Simulation summary

SrPdCdGa2 [P4/nmm], (110)-oriented surface, film thickness 6.6 Å
functional: PET-OMAD-S (machine-learned potential)
γ_surf: 0.84 J/m^2